[r2SCAN] RuFe4Hf5 (space group P4/mmm): antiferromagnetic-to-paramagnetic transition temperature = 355 K, magnetic transition temperature (MFA) = 447 K, Curie–Weiss temperature = 130 K
[r2SCAN] AgPdO5P (space group P-1): antiferromagnetic-to-paramagnetic transition temperature = 22 K, magnetic transition temperature (MFA) = 34 K, Curie–Weiss temperature = -12 K, bandwidth of the spin-wave dispersion = 12 meV, maximum spin-wave velocity = 4.8 km/s, smallest spin wave velocity = 1.6 km/s
[r2SCAN+U] NaMnC2O6 (space group P-1): antiferromagnetic-to-paramagnetic transition temperature = 26 K, magnetic transition temperature (MFA) = 57 K, Curie–Weiss temperature = -5.9 K, bandwidth of the spin-wave dispersion = 11 meV, maximum spin-wave velocity = 3.2 km/s
[r2SCAN+U] Zn2CoO4 (space group P4122): antiferromagnetic-to-paramagnetic transition temperature = 14 K, magnetic transition temperature (MFA) = 20 K, Curie–Weiss temperature = 1.2 K, bandwidth of the spin-wave dispersion = 16 meV, maximum spin-wave velocity = 3.3 km/s, smallest spin wave velocity = 2.3 km/s
[r2SCAN+U] La2CoPtO6 (space group P21/c): antiferromagnetic-to-paramagnetic transition temperature = 10 K, magnetic transition temperature (MFA) = 15 K, Curie–Weiss temperature = -6.8 K, bandwidth of the spin-wave dispersion = 3.3 meV, maximum spin-wave velocity = 1.7 km/s, smallest spin wave velocity = 0.99 km/s
[r2SCAN+U] CuHgSe2O6 (space group P21/c) (remark: Some of its fitted couplings may be false, so none of these values can be relied on): antiferromagnetic-to-paramagnetic transition temperature = 7.7 K, magnetic transition temperature (MFA) = 12 K, Curie–Weiss temperature = 3.5 K, bandwidth of the spin-wave dispersion = 9.8 meV, maximum spin-wave velocity = 1.9 km/s, smallest spin wave velocity = 1.2 km/s
[r2SCAN+U] MnCoMgO4 (space group P2/m): antiferromagnetic-to-paramagnetic transition temperature = 29 K, magnetic transition temperature (MFA) = 102 K, Curie–Weiss temperature = 23 K
[r2SCAN] Pd3InO6 (space group Cmmm): antiferromagnetic-to-paramagnetic transition temperature = 55 K, magnetic transition temperature (MFA) = 89 K, Curie–Weiss temperature = 70 K, bandwidth of the spin-wave dispersion = 269 meV
[r2SCAN+rVV10] GdSI (space group Pmmn): antiferromagnetic-to-paramagnetic transition temperature = 2.9 K, magnetic transition temperature (MFA) = 8.0 K, Curie–Weiss temperature = -18 K, bandwidth of the spin-wave dispersion = 0.95 meV, maximum spin-wave velocity = 0.53 km/s
[r2SCAN] CoLiCsSe2 (space group I-4m2): antiferromagnetic-to-paramagnetic transition temperature = 123 K, magnetic transition temperature (MFA) = 284 K, Curie–Weiss temperature = -272 K, bandwidth of the spin-wave dispersion = 54 meV, maximum spin-wave velocity = 24 km/s
[r2SCAN+U] CuCd2P2O8 (space group P-1): antiferromagnetic-to-paramagnetic transition temperature = 2.8 K, magnetic transition temperature (MFA) = 5.8 K, Curie–Weiss temperature = 2.9 K, bandwidth of the spin-wave dispersion = 5.3 meV, maximum spin-wave velocity = 0.98 km/s, smallest spin wave velocity = 0.15 km/s
[r2SCAN+U] Sn2FeF6 (space group P21/c): antiferromagnetic-to-paramagnetic transition temperature = 0.50 K, magnetic transition temperature (MFA) = 0.88 K, Curie–Weiss temperature = -1.5 K, bandwidth of the spin-wave dispersion = 0.15 meV, maximum spin-wave velocity = 0.089 km/s
[r2SCAN] CaPtIrO6 (space group P-31c): antiferromagnetic-to-paramagnetic transition temperature = 106 K, magnetic transition temperature (MFA) = 138 K, Curie–Weiss temperature = 76 K, bandwidth of the spin-wave dispersion = 33 meV, maximum spin-wave velocity = 6.2 km/s, smallest spin wave velocity = 4.0 km/s
[r2SCAN+rVV10] RuBrF3 (space group Cmmm): antiferromagnetic-to-paramagnetic transition temperature = 18 K, magnetic transition temperature (MFA) = 91 K, Curie–Weiss temperature = -143 K, bandwidth of the spin-wave dispersion = 17 meV, maximum spin-wave velocity = 7.9 km/s
[r2SCAN+U+rVV10] Tl3FeCl5 (space group I422): antiferromagnetic-to-paramagnetic transition temperature = 3.4 K, magnetic transition temperature (MFA) = 4.6 K, Curie–Weiss temperature = -3.6 K, bandwidth of the spin-wave dispersion = 0.61 meV, maximum spin-wave velocity = 0.32 km/s
[r2SCAN] Cu2CaSrO4 (space group I4/mmm): antiferromagnetic-to-paramagnetic transition temperature = 208 K, magnetic transition temperature (MFA) = 352 K, Curie–Weiss temperature = -366 K, bandwidth of the spin-wave dispersion = 564 meV, maximum spin-wave velocity = 150 km/s, smallest spin wave velocity = 34 km/s